formula  symmetry  case  method  remark  result
RuO4 adsorbed on Si(111)-(1×1)-H with monolayer H termination of the top Si atoms  -  undissociated, 0.87 molecules/nm²  r2SCAN+rVV10  at best metastable, as a reacted form is lower in r2SCAN+rVV10; a bond of the surface opens  vacuum level shift on adsorption 0.46 eV
gaseous IrF(CO)  -  name: carbonylfluoroiridium  ωB97M-V//ωB97X-D3(BJ)  -  change in the cation's energy on relaxing from the neutral's geometry -0.68 eV; change in the anion's energy on relaxing from the neutral's geometry -0.14 eV
Ir  Fm-3m, No. 225  vacancy-assisted aluminum migration, Ir-site substitutional–vacancy pair, vacancy also on the Ir site  RPBE on r2SCAN geometries  the same calculation in r2SCAN missed its lab check on differences between solutes  activation energy of diffusion with equilibrium vacancies 3.76 eV; activation energy of diffusion at a fixed vacancy concentration 2.27 eV
a single Mo adatom on Cu(100) with Ag in a quarter of its top layer  -  -  r2SCAN+rVV10  this method missed its lab check on metal adatoms; the added element's arrangement is assumed; one such structure, met by chance  adsorption energy from the free atom, once it has entered or rearranged the surface -3.143 eV